Computed values

According to r2SCAN on HSE06 geometries, Ir on Si's site in alpha-quartz SiO2 (P3221) (charge 0, spin 3/2, about C1 symmetry, nucleus: O with 2 Si at 1.60 to 1.61 Å, 4.1 Å from the atom with the most spin) (remark: in a test radical the isotropic part was over 25% off the all-electron value) has a ¹⁷O isotropic hyperfine coupling constant of -1.41 MHz and an anisotropic ¹⁷O hyperfine coupling constant b (A∥ = a + 2b) of -0.87 MHz.